## low-density amorphous InGaZnO₄ (5.53 g/cm³), Zn atom (neighbours O at 1.90, 2.00, 2.02 and 2.11 Å; H at 1.78 Å; nearest metal Ga at 2.83 Å; 1.78 Å from the defect) at interstitial H (charge 0; as H on metal; nearest metals Zn at 1.8 Å, Zn at 1.8 Å, Zn at 2.5 Å, Zn at 2.6 Å and Ga at 2.8 Å)
HSE06 on r2SCAN geometries results
remark: a learned potential made the glass; the structure isn't a minimum in HSE06; this form is never the stable one in HSE06
l = 0 component of the spin population in the atom's PAW augmentation sphere: -0.013 electrons
p spin population ρp inside the atom's PAW sphere: -0.003 electrons
on-site d spin population (PAW sphere): 0.071 electrons